First-principles data

| crystal | space group | system | method | calculated band-gap energy [eV] | experiment |
|---|---|---|---|---|---|
| TiSiC2 | P3m1 | +1% biaxial strain in the (0001) plane | DFT (r2SCAN) | 1.44 | - |
| CdCl2-type nickel chloride | - | -1% biaxial strain in the (0001) plane | hybrid DFT (HSE06) | 3.98 | unstrained NiCl2 (R-3m): band gap 4.7 eV |
| Ta2Zr3C5 | P-6m2, hexagonal | - | DFT (PBEsol) | 0.00 | - |
| Mg2PdAg | P4/mmm, tetragonal | +3.6% biaxial strain in the (110) plane, other dimensions held | DFT (PBE) | 0.00 | - |